Simulation summary

| formula | space group | system | functional | remark | result |
|---|---|---|---|---|---|
| lithium thallium chloride LiTlCl4 | C2/m, monoclinic | - | MACE-MPA-0+D3(BJ) (machine-learned potential) | without LO-TO splitting | top zone-centre optical mode 300 1/cm |
| Lu2Te3 | R-3 | (11-20) surface, 3.7 Å film | DFT (PBEsol) | - | valence band maximum below the vacuum level 4.91 eV |
| barium gallium silicide Ba3Ga4Si2 | C2/m, monoclinic | - | r²SCAN+D3(BJ) | - | average DOS within approximately ±0.2 eV of the Fermi level 0.417 states/eV per atom |
| Ti-Co-In compound Ti6CoIn2 | P-62m, hexagonal | lead at the indium position (PbIn), 1 in 6 | DFT (PBEsol) | - | average DOS within approximately ±0.4 eV of the Fermi level 1.239 states/eV per atom |
| Ti-Nb-V-Ir compound TiNbVIr | F-43m, cubic | (110) facet, 10.9 Å film | hybrid DFT (HSE06) | - | average DOS within approximately ±0.2 eV of the Fermi level 0.616 states/eV per atom |
| Hf4TaSe10 | P-1 | - | r²SCAN+D3(BJ) | - | a-axis lattice constant 3.690 Å; cell parameter along the b axis 8.915 Å; lattice constant c 11.60 Å |
| Ta-Nb-Ni compound Ta5Nb2Ni6 | - | (10-11)-cut slab, about 8 Å thick (on the ordered crystal's own axes), with Ti for the outermost Nb | hybrid DFT (HSE06) | - | average DOS within approximately ±0.2 eV of the Fermi level 0.552 states/eV per atom; spin polarization near E_F 2.35 %; max. atomic spin moment m_s 1.319 μB |
| Sc2In2GaN5 | Immm | (010) surface, 4.6 Å film | BEEF-vdW | - | valence band maximum below the vacuum level 4.44 eV |
| Ti-Mn-Ir compound Ti5MnIr6 | Immm, orthorhombic | zirconium at the titanium position (ZrTi) (next to 8 Ir), 1 in 10 | DFT (r2SCAN) | doubtful | substitutional energy 0.81 eV |
| Ge1 I4 Pb1 | C2/m, monoclinic | isolated sheet, 4 layers | hybrid DFT (HSE06) | - | E_vac − E_CBM 3.69 eV |
| alpha-WP2 | - | (010) facet, 4.7 Å film | hybrid DFT (HSE06) | - | average DOS within approximately ±0.2 eV of the Fermi level 0.434 states/eV per atom |
| Ge1 I3 Tl1 | Pnma, orthorhombic | magnesium at the thallium position (MgTl), 1 in 8 | hybrid DFT (HSE06) | - | theoretical width of the largest electronic gap close to E_F 2.556 eV; theoretical energy gap between occupied and unoccupied states 0.000 eV |